Computed values

Within DFT-LDA, wurtzite Al0.75Sc0.25N containing 2.08 at.% lanthanum relative to total cations (fully relaxed, single Al35Sc12LaN48 SQS, single domain) (remark: not checked against measurements) is found to have an elastic constant C11 of 312 GPa, an elastic constant C12 of 151 GPa, an elastic constant C13 of 133 GPa, an elastic constant C33 of 233 GPa and an elastic constant C44 of 95 GPa.